{"formula": "polar orthorhombic (Pca21) Hf0.5Zr0.5O2 with uncompensated vacancies on 1.56% of the O sites", "case": "(111) film at +2% biaxial strain, one quasi-random Hf16Zr16O63 cell, single domain, axis 1 the long one and 3 along the polarization as counted from fluorite", "xc": "DFT-r2SCAN", "remark": "not checked against measurements", "effective thin-film piezoelectric coefficient d33,f (substrate-clamped, along the surface normal) [pm/V]": -1.57}
{"formula": "free-standing (101) slab of polar orthorhombic (Pca21) ZrO2 with 8 cation layers", "case": "polar axis c, with 3 H2O taken up on each face per 37 Å² cell", "xc": "one-shot HSE06 on r2SCAN+rVV10 orbitals and geometries", "remark": "not checked against measurements; includes the effect of the field from its faces' net charge; it may have no barrier to the lower form; only metastable", "slab energy in excess of the bulk crystal and free H2O at 0 K, divided by the total area of both surfaces [J m⁻²]": 0.128, "ΔE vs. bulk m-phase (P21/c) and free H2O at 0 K [meV per cation]": 99.5}
{"formula": "cation-deficient wurtzite GaN with 4.17% of cation sites vacant to compensate Hf on 12.5% of cation sites", "case": "stress-free, one quasi-random Ga40Hf6N48 cell", "xc": "DFT (LDA)", "remark": "not checked against measurements", "a lattice parameter [Å]": 3.211, "lattice parameter c [Å]": 5.118}
{"formula": "bilayer-stepped 4H-SiC(000-1), otherwise H-saturated", "case": "reaction SiCl2(g) → SiCl2* (addition to dangling bonds; the Si atom bridges the two sites) at two neighbouring atoms of a step's edge (bare Si and bare Si), 2.62 nm² cell", "xc": "r2SCAN+rVV10", "remark": "not checked against measurements; a structure isn't fully relaxed; its electronic state is in doubt", "product energy referenced to the separated reactants [eV]": -3.41}
{"formula": "polar orthorhombic (Pca21) Hf0.5Zr0.5O2", "case": "clamped to the polar phase's (111) plane at -3% biaxial strain, in its own lowest orientation, one quasi-random Hf16Zr16O64 cell", "xc": "DFT-r2SCAN", "remark": "not checked against measurements", "calculated energy gap [eV]": 4.6}
{"formula": "In-Zn-O in the amorphous phase (In:Zn at. ratio 1:1)", "case": "O atom (bonded to 1 In and 3 Zn; 2.90 Å from the defect) at an O vacancy holding one H (charge +1; as H on metal; the missing O was bonded to 1 In and 3 Zn; nearest metals Zn at 1.9 Å, In at 1.9 Å, Zn at 2.1 Å, Zn at 2.6 Å and Zn at 3.3 Å)", "xc": "HSE06 on r2SCAN geometries", "remark": "such values missed their lab check; a learned potential made the glass; the sign means little, as η is near 1", "NQCC C_Q for ¹⁷O [MHz]": 2.13}
{"formula": "Si0.5Ge0.5(100)-(2×1), with one H on each dimer atom", "case": "reaction Si-H* + BCl3 → Si-Cl* + BHCl2, 1.22 nm² cell, gas at 10 Pa", "xc": "transition-state theory on rev-vdW-DF2//r2SCAN+rVV10", "remark": "this method missed its lab check on sticking probabilities; one random arrangement of the alloy; with estimated vibrations", "log10 of the surface reaction rate constant relative to the adsorbed state, k in s⁻¹, T = 250 °C": 6.4}
{"formula": "gaseous CH3CHN(CH2CH3)2", "xc": "ωB97M-V//ωB97X-D3(BJ)", "remark": "not checked against measurements; the ion is at best metastable", "adiabatic electron affinity (AEA) [eV]": -0.27}
{"formula": "adsorbate-free Ir (111) facet", "case": "O atom (bonded to C and Si, and to Ir of the surface) of intact adsorbed SiMe3(OMe), coverage 0.98 per nm²", "xc": "r2SCAN on r2SCAN+rVV10 geometries", "Bader atomic charge q(O) in the electronic ground state [e]": -1.34, "final-state Bader charge of O, including the core-hole charge [e]": -0.81, "number of electrons gained by the adsorbate on core-hole formation from Bader analysis, which overestimates the charge transfer": 0.34}
{"formula": "aqueous oxidation of the Si-Si bond of Si(SiH3)(PH2)(OH)-SiH3 (a cluster model of silicon with phosphorus) by peracetic acid", "case": "3 further explicit waters, etchant at 1 mol/L, multistep oxidation", "xc": "ωB97M-V/SMD//B3LYP-D4", "remark": "this method missed its lab check", "ΔG‡ at 25 °C (maximum rise in G from the reactants or any prior minimum) [kJ/mol]": 88.5, "log10 of the pseudo-first-order Eyring rate constant per bond in s⁻¹ at 25 °C and 1 mol/L etchant": -2.7, "log k2 (Eyring, per bond, k2 in M⁻¹ s⁻¹, 25 °C, infinite dilution)": -2.7}
{"formula": "gas-phase dissociation HfCpMe3 → HfMe3 + Cp", "xc": "B2GP-PLYP-D3(BJ)//ωB97X-D3(BJ)", "remark": "not checked against measurements", "BDE at 0 K [eV]": 4.89}
{"formula": "tetragonal Ti2CN", "sg": "I41/amd, tetragonal", "case": "W interstitial, an ordered alloy", "xc": "optB86b-vdW on r2SCAN geometries", "remark": "not checked against measurements; it pushes an atom of Ti off its site", "impurity formation energy of W with μ_W = E_bulk(W) [eV]": 10.24}
{"formula": "CH3C(O)CC(CH3)O adsorbed on Al-terminated RuAl(100)", "xc": "RPBE//rev-vdW-DF2", "remark": "the same calculation in rev-vdW-DF2 missed its lab check", "formation energy w.r.t. CH4(g) + H2O(g) + H2(g) [eV]": 4.67}
{"formula": "the aqueous cleavage of the Ge-F bond of [GeF5-F]²⁻ by OH⁻", "case": "3 further explicit waters, etchant at 1 mol/L, dissociative path", "xc": "PBE0-D3(BJ)/SMD//B3LYP-D4", "remark": "this method missed its lab check; continuum solvation is poor at so high a charge; rough, as its top isn't a saddle", "ΔG‡ at 25 °C (maximum rise in G from the reactants or any prior minimum) [kJ/mol]": 137.7, "log10 of the pseudo-first-order Eyring rate constant per bond in s⁻¹ at 25 °C and 1 mol/L etchant": -11.3}
{"formula": "SiH3N(C(CH3)(NCH3))(CH3) on CoSi2(111) with Si termination", "xc": "RPBE//rev-vdW-DF2", "remark": "the same calculation in rev-vdW-DF2 missed its lab check", "Ead (negative = bound) [eV]": 0.32, "formation energy referenced to gas-phase CH4, NH3, SiH4 and H2 [eV]": 5.59}
{"formula": "Al2NiSc", "sg": "Cmcm", "case": "(111) top surface, current in that plane and perpendicular to [1-10], single crystal with fully diffuse surfaces", "xc": "r2SCAN + a Boltzmann size-effect model", "remark": "not checked against measurements; its bulk resistivity comes from a calculation that missed its lab check", "resistivity of a 5 nm wide square wire at 295 K [μΩ-cm]": 66.3, "resistivity of a 10 nm wide square wire at 295 K [μΩ-cm]": 43.9, "resistivity of a 20 nm wide square wire at 295 K [μΩ-cm]": 32.5}
{"formula": "Pb at the Σ5 (310)[001] symmetric tilt grain boundary in fcc Au", "case": "most stable site, one solute atom per 0.54 nm²", "xc": "DFT-r2SCAN", "smallest Pb-Au spacing around the Pb solute [Å]": 2.95, "Bader charge of the lead solute [e]": 0.79, "Voronoi volume of the Pb solute [Å³]": 22.1}
{"formula": "tetragonal P42/nmc ZrO2 with Sr substituting 3.12% of the cation sites and charge-compensating vacancies on 1.56% of the O sites", "case": "clamped to the polar phase's (111) plane at 0% biaxial strain, in its own lowest orientation, one quasi-random Zr31SrO63 cell", "xc": "r2SCAN+rVV10", "ECN of Sr": 7.4, "average bond length of Sr [Å]": 2.476, "ECN of Zr": 6.6, "average bond length of Zr [Å]": 2.151, "ECN of O": 3.3, "average bond length of O [Å]": 2.154}
{"formula": "Hf0.5Zr0.5O2:Ce (6.25 cat%) in the monoclinic P21/c phase", "case": "stress-free, one quasi-random Hf15Zr15Ce2O64 cell", "xc": "DFT-PBEsol", "remark": "not checked against measurements", "energy relative to the polar orthorhombic Pca2_1 phase [meV per formula unit]": -42.2}
{"formula": "amorphous SiO2 with 4.1 OH per 100 Å² of surface", "case": "reaction O-[C4H12NSi]* + HfI4 → O-HfI3* + [C4H12NSi]I at a full inhibitor layer of bis(dimethylamino)dimethylsilane (bound by SiMe2(NMe2)2 + H* → SiC4H12N* + C2H7N; 2.1 per nm²), 1.45 nm² cell, gas at 10 Pa", "xc": "transition-state theory on optB88-vdW//r2SCAN+rVV10", "remark": "not checked against measurements; one patch of a glass that a learned potential made; the slab has a lower form; with estimated vibrations", "log10(r_net / s⁻¹) per site at 150 °C, competing reactions neglected": -13.8, "log10(r_net / s⁻¹) per site at 250 °C, competing reactions neglected": -11.5, "log10(r_net / s⁻¹) per site at 350 °C, competing reactions neglected": -9.9}
{"formula": "N2_ad → 2 N_ad on Mo(110) with a preadsorbed O layer of 10.7 atoms nm⁻²", "case": "1.12 nm² cell", "xc": "r2SCAN+rVV10//rev-vdW-DF2", "remark": "the same calculation in rev-vdW-DF2 missed its lab check on clean surfaces' barriers; the layer has a lower arrangement that the search missed; the barrier may be far too high, as the path may not begin at the reactant's lowest pose; the layer rearranges into a higher form than its reference, and a lower one may exist", "intrinsic activation energy of the surface step, from the adsorbed reactant [eV]": 1.19, "ETS − E(gas-phase reactant) [eV]": 0.47, "change in transition-state energy from the clean surface, with both energies relative to the gas [eV]": 1.58}
{"formula": "non-crystalline In–Ga–Zn oxide with [In]:[Ga]:[Zn] = 2:3:1", "case": "O atom (bonded to 1 In and 2 Ga; 3.67 Å from the defect) at an O vacancy (charge 0; the missing O was bonded to 1 In, 1 Ga and 1 Zn; nearest metals Ga at 1.4 Å, Zn at 2.0 Å, In at 2.0 Å, In at 3.3 Å and Zn at 3.4 Å)", "xc": "HSE06 on r2SCAN geometries", "remark": "such values missed their lab check; a learned potential made the glass; the sign means little, as η is near 1", "NQCC C_Q for ¹⁷O [MHz]": -4.74}
{"formula": "otherwise H-covered Si(111)", "case": "band of the bend of SiH bonded to two Cl and Si (2 modes per cell) at the reacting site after the step SiH2Cl2(g) → SiHCl2* + H* (at two neighbouring top atoms (bare Si and bare Si)), 1.2 nm² cell", "xc": "DFT-PBEsol", "remark": "not checked against measurements; the product may have lower forms", "IIR per cell (E ⊥ surface) [km/mol]": 52}
{"formula": "atomic C adsorbed on Al-terminated θ-CuAl2(001)", "xc": "r2SCAN+rVV10//rev-vdW-DF2", "remark": "the same calculation in rev-vdW-DF2 missed its lab check", "ΔEf [CH4(g)/H2(g) reference] [eV]": 2.20}